non-crystalline InGaZnO4, O atom (bonded to 2 Ga and 1 Zn; 3.86 Å from the defect) at an O vacancy (charge 0; the missing O was bonded to 1 Ga and 2 Zn; nearest metals Zn at 1.8 Å, Zn at 2.4 Å, Ga at 3.5 Å, Zn at 3.6 Å and Zn at 3.6 Å) by r2SCAN meta-GGA (remark: not checked against measurements; a learned potential made the glass; it may ionize in a larger cell; includes a lasting rearrangement of the glass; with the core hole its sign may differ) => initial-state contribution to the O 1s binding energy shift from the average over O atoms in the defect-free film 0.17 eV, initial-state O 1s core-level shift (CLS) from the same atom's binding energy in the pristine structure 0.14 eV